Calculated properties

Q: What does DFT-r2SCAN give for the (1 0 0) In<sub>4</sub>GaNAs<sub>4</sub> surface (I-4) (9.1 Å thick film)?
A: The surface energy γ is 0.92 J m⁻².

Q: What does HSE03 give for ZrTiVSe<sub>6</sub> (Cm)?
A: The maximum atom-resolved spin moment is 1.694 μB.

Task: estimate the DFT-PBEsol result for a neutral vacancy on the Si sublattice (V<sub>Si</sub>) in Pd<sub>5</sub>SnSi (P4/mmm) (periodic cell with 28 atoms).
Answer: D(E) averaged from about 0.4 eV below to about 0.4 eV above E<sub>F</sub> 0.429 states/eV per atom

Q: What does PET-OMAD-S (machine-learned potential) give for the (1 1 0) SrCaPtAu surface (F-43m) (10.2 Å thick film)?
A: The surface energy γ is 0.53 J m⁻².

Q: What does DFT-r2SCAN give for the (10-10) surface of TaCrAlC (P63mc) (7.7 Å film) (remark: doubtful: differences from other cells or methods may come from unequal k-meshes, smearings or other settings)?
A: The maximum atom-resolved spin moment is 2.732 μB.

Q: What does PET-OMat-S (machine-learned potential) give for TaVCo<sub>10</sub>Cu<sub>4</sub> (Cmmm)?
A: The shear sound speed (polycrystalline) is 2.825 km/s and the Debye temperature from elastic constants is 416.4 K.

Q: What does DFT-r2SCAN give for the (0 1 0) CaIrO<sub>4</sub> surface (P2<sub>1</sub>/c) (7.7 Å thick film) (remark: doubtful)?
A: The work function Φ is 5.23 eV.

Q: What does DFT-r2SCAN give for the (1 0 0) Fe<sub>2</sub>PdNi<sub>2</sub> surface (P4/mbm) (13.5 Å thick film)?
A: The D(E) averaged from about 0.2 eV below to about 0.2 eV above E<sub>F</sub> is 0.609 states/eV per atom, the spin polarisation near the Fermi level is -58.47 % and the maximum atom-resolved spin moment is 3.216 μB.